Relaxed structures from a DFT study of the gas-phase protolysis Ti(N(CH3)2)3Cp + HCOOH → Ti(N(CH3)2)2(HCOO)Cp + HN(CH3)2

They can include metastable forms and fragments. Learned potentials proposed many of the starting structures.

A free molecule (10 C, 18 H, 2 N, 2 O and 1 Ti atoms, singlet), relaxed in ωB97X-D3(BJ):
33
pbc="F F F"
Ti 0.123 -0.321 0.372
C 0.505 2.4 1.466
H -0.451 2.94 1.633
H 1.295 3.168 1.359
H 0.735 1.808 2.359
N 0.443 1.564 0.279
C 0.095 2.375 -0.874
H 0.824 3.196 -1.011
H 0.072 1.768 -1.788
H -0.903 2.847 -0.754
C 1.701 -0.421 -1.846
H 1.762 0.261 -2.715
H 2.262 0.05 -1.024
H 2.211 -1.367 -2.103
N 0.312 -0.657 -1.471
C -0.418 -1.247 -2.568
H -1.476 -1.394 -2.322
H 0.007 -2.23 -2.849
H -0.369 -0.601 -3.465
C -1.994 0.266 1.18
H -2.236 1.323 1.283
C -1.393 -0.552 2.16
H -1.063 -0.231 3.147
C -1.217 -1.849 1.608
H -0.74 -2.695 2.101
C -1.705 -1.832 0.286
H -1.675 -2.667 -0.412
C -2.169 -0.516 0.011
H -2.582 -0.157 -0.93
O 1.642 -1.872 0.68
C 2.04 -1.321 1.741
H 2.887 -1.759 2.309
O 1.477 -0.277 2.154

The products' complex (12 C, 25 H, 3 N, 2 O and 1 Ti atoms, singlet), relaxed in ωB97X-D3(BJ):
43
pbc="F F F"
Ti -0.009 1.056 0.531
C -0.022 3.802 -0.663
H -0.996 4.322 -0.549
H 0.757 4.583 -0.759
H -0.055 3.226 -1.598
N 0.252 2.928 0.455
C 0.343 3.633 1.717
H 0.577 2.935 2.536
H 1.156 4.383 1.69
H -0.597 4.165 1.971
C 0.74 -3.945 -1.695
H 0.066 -4.563 -2.313
H 1.216 -3.204 -2.357
H 1.536 -4.61 -1.3
N -0.021 -3.268 -0.657
C -0.587 -4.201 0.305
H -1.325 -4.853 -0.194
H 0.169 -4.855 0.787
H -1.114 -3.648 1.099
C 1.701 0.89 -1.564
H 2.286 -0.025 -1.764
H 2.187 1.426 -0.734
H 1.753 1.542 -2.456
N 0.314 0.56 -1.24
C -0.335 -0.12 -2.338
H -1.385 -0.335 -2.112
H 0.161 -1.082 -2.559
H -0.3 0.502 -3.253
C -1.71 -0.612 0.502
H -1.59 -1.469 -0.163
C -2.285 0.649 0.177
H -2.729 0.928 -0.777
C -2.171 1.494 1.31
H -2.504 2.529 1.373
C -1.495 0.769 2.319
H -1.206 1.151 3.299
C -1.22 -0.534 1.82
H -0.67 -1.318 2.34
O 1.541 0.558 1.611
C 2.14 -0.589 1.742
H 3 -0.551 2.449
O 1.842 -1.627 1.178
H 0.59 -2.623 -0.164

An intermediate (12 C, 25 H, 3 N, 2 O and 1 Ti atoms, singlet), relaxed in ωB97X-D3(BJ):
43
pbc="F F F"
Ti -0.482 -0.005 -0.134
C 1.94 -1.74 -0.585
H 2.856 -2.211 -0.191
H 2.144 -1.34 -1.588
H 1.161 -2.51 -0.667
N 1.492 -0.67 0.323
C 2.521 0.378 0.461
H 2.664 0.92 -0.485
H 2.218 1.074 1.251
H 3.48 -0.079 0.757
C -1.202 -0.849 -3.054
H -0.517 -1.533 -3.59
H -2.025 -1.447 -2.646
H -1.626 -0.155 -3.804
N -0.503 -0.121 -2.016
C 0.541 0.713 -2.605
H 1.285 0.101 -3.147
H 0.113 1.433 -3.327
H 1.07 1.293 -1.835
C -0.276 2.299 1.547
H 0.433 3.146 1.564
H 0.148 1.504 2.181
H -1.226 2.644 1.998
N -0.477 1.844 0.177
C -1.035 2.875 -0.674
H -1.251 2.483 -1.676
H -0.337 3.729 -0.77
H -1.98 3.269 -0.252
C -1.773 -2.011 -0.108
H -1.648 -2.773 -0.877
C -2.642 -0.887 -0.172
H -3.312 -0.631 -0.992
C -2.489 -0.145 1.028
H -3.003 0.782 1.278
C -1.505 -0.791 1.813
H -1.083 -0.439 2.755
C -1.068 -1.947 1.112
H -0.293 -2.625 1.469
O 1.109 0.056 3.43
C 1.555 -1.102 3.554
H 1.835 -1.445 4.583
O 1.726 -1.95 2.628
H 1.463 -1.137 1.287
